tantalum oxide (TaO$_{2}$), two-dimensional structure by GGA-PBEsol => lowest zone-center optical phonon frequency (negative if imaginary) 341.6 cm⁻¹
B$_{6}$AlP$_{7}$ (R3m, rhombohedral) by PET-MAD-S 1.6 (machine-learned potential) => volume 13 A^3/atom